Zr$_3$Co$_8$Zn in #160 | r2SCAN meta-GGA | average volume per atom 13.5 Å³/atom
CmOI in P4/nmm | r²SCAN+rVV10 | average volume per atom 24.6 Å³/atom
Fe$_5$Rh$_4$Pd in #123 | r2SCAN meta-GGA | average volume per atom 13.5 Å³/atom
Mo$_2$PdPt$_3$ in #25 | r2SCAN meta-GGA | average volume per atom 15.0 Å³/atom
FeHP$_2$O$_7$ (iron(III) hydrogen pyrophosphate) in #14 | r²SCAN+U | average volume per atom 11.3 Å³/atom
C$_9$H$_{12}$Cl$_2$N$_4$ in #2 | r²SCAN+rVV10 | average volume per atom 9.8 Å³/atom
TaMnFeGe in F-43m | r2SCAN meta-GGA | average volume per atom 12.7 Å³/atom
CaYPd$_2$In$_4$ in #38 | r2SCAN meta-GGA | average volume per atom 22.4 Å³/atom
Ca$_6$Ir$_5$Al$_7$ in #193 | r2SCAN meta-GGA | average volume per atom 18.6 Å³/atom
YbBe$_2$AsP in #156 | r2SCAN meta-GGA | average volume per atom 16.3 Å³/atom
Rh$_6$ZnGa$_5$ in #65 | r2SCAN meta-GGA | average volume per atom 13.4 Å³/atom
Mn$_2$Pt$_5$Ge in #55 | r2SCAN meta-GGA | average volume per atom 14.9 Å³/atom